Computed values

[rVV10] SnHgSeTe in Pmc2₁, No. 26: N(E) within ~0.2 eV of EF = 0.319 states/eV per atom
[LDA] Nb3B4 in Immm, -2.4% biaxial strain in the (100) plane: calculated VBM–CBM gap = 0.0 eV [measured: unstrained Nb3B4 (Immm): band gap = 0 eV (metallic, no gap)]
[r2SCAN+rVV10] Zn₃Sc₂O₆ in R3m, No. 160: me* = 0.35 m_0
[PBEsol] LaCo2Si in R-3m: elastic Debye temperature θD = 291.3 K